DFT results

W4Cr (R-3m), (0001) surface, 9.0 Å film by PW91 => workfunction 4.19 eV